{"formula": "elementary step CH₂CHCCH* + O* → CHCHCCH* + OH* on Ru(101̄5)", "xc": "optB88-vdW//rev-vdW-DF2", "remark": "not checked against measurements", "energy of reaction with all species adsorbed separately [eV]": 0.27}